{"formula": "Al2InPAs2", "sg": "P3m1", "case": "uniaxial strain ε = +1% along [0001]", "xc": "HSE06", "calculated band gap [eV]": 1.6}
{"formula": "Bi2S2Te", "sg": "C2/m", "xc": "PBE0", "calculated band gap [eV]": 2.3}
{"formula": "Al3NiPtRu", "sg": "P4mm", "xc": "r2SCAN+rVV10", "calculated band gap [eV]": 0.0}
{"formula": "GeF4", "sg": "I-43m", "case": "pressure: 6 GPa", "xc": "LDA", "calculated band gap [eV]": 5.0}
{"formula": "Ag3NiMg2", "sg": "R-3m", "case": "cell parameters taken from Mg2NiCu3", "xc": "HSE06", "calculated band gap [eV]": 0.0}
{"formula": "β-SrCN2", "sg": "R-3m", "xc": "DD-r2SCANH", "calculated band gap [eV]": 5.7}
{"formula": "LiNa2N9", "sg": "C2/m", "xc": "vdW-DF2", "calculated band gap [eV]": 3.7}
{"formula": "In2S3", "sg": "C2/m", "case": "+1% equibiaxial strain in (001)", "xc": "HSE06", "calculated band gap [eV]": 1.8, "experiment": "unstrained In2S3 (β, I41/amd): band gap = 2.0 eV"}
{"formula": "GaNb", "sg": "Cmcm", "case": "-0.5% equibiaxial strain in (010)", "xc": "PBEsol+DMFT", "calculated band gap [eV]": 0.0}
{"formula": "famatinite Cu3SbS4", "sg": "I-42m", "xc": "HSEsol", "remark": "doubtful", "calculated band gap [eV]": 0.8, "experiment": "band gap = 0.74 eV (famatinite, 298 K)"}
{"formula": "Ge2TeS2", "sg": "Cc", "xc": "DD-RSH-CAM", "calculated band gap [eV]": 1.9}
{"formula": "Zr2W3N5", "sg": "P-6m2", "xc": "r²SCAN", "calculated band gap [eV]": 0.0}